[PBEsol] Zr-Pd-Ni-In compound Zr2PdNi3In2 [P-4m2, no. 115]: bulk modulus = 157 GPa
[MACE-MPA-0 (machine-learned potential)] Al2Ga2GeSb2Te [C2]: bulk modulus = 49 GPa
[PET-MAD-S 1.6 (machine-learned potential)] VB3 (vanadium boride) [R-3m, no. 166]: bulk modulus = 221 GPa
[PBEsol] rutile tin dioxide [P42/mnm, no. 136]: bulk modulus = 190 GPa [lab value: bulk modulus = 203 GPa (polycrystal, 293 K, adiabatic)]